{"formula": "La3CBi", "sg": "Pnma", "xc": "r2SCAN+rVV10", "density of states at the Fermi energy [per eV per atom]": 0.35}